Calculated properties

Co3ZnN (Pm-3m) by DFT (PBE) => mean atomic volume 10.5 Å³/atom
tetragonal NiCoGeSi (#99), +3% biaxial strain parallel to (100) by PET-OMat-S (machine-learned potential) => mean atomic volume 12.4 Å³/atom
monoclinic AlBN2 (#6), -1.2% biaxial strain parallel to (001) by DFT-LDA => calculated energy gap 1.31 eV
orthorhombic Cu2Mn (#62) by DFT-LDA (remark: doubtful: it includes the strain energy of another functional's geometry) => formation energy per atom 0.30 eV/atom
tetragonal Ru2LaGe2 (#139), fixed LaMn2Ge2 cell by TPSS => N(E) within ~0.2 eV of EF 0.717 states/eV per atom
rhombohedral TaVGe2 (#166) by TPSS => N(E) within ~0.2 eV of EF 1.050 states/eV per atom, mean magnitude of the group velocity on the Fermi surface 2.149 10⁵ m/s, spin polarisation in the vicinity of the Fermi level 41.99 %, largest local spin magnetic moment μ_spin 1.193 μ_B
trigonal Al4TeSeS2 (#156) by PBE+D3(BJ) => elastic tensor component C13 10.53 GPa, elastic tensor component C33 37.09 GPa, elastic tensor component C44 9.79 GPa
rhombohedral GeSi3C6 (#160) by DFT-LDA (remark: doubtful: it includes the strain energy of another functional's geometry) => formation energy per atom 0.67 eV/atom